Simulation summary

GGA-PBEsol gives BaMn2Sb2 [I4/mmm] (+1% uniaxial strain along [100]) (remark: not the ground state) a lowest optical phonon at the zone centre (negative if imaginary) of 32.42 cm⁻¹.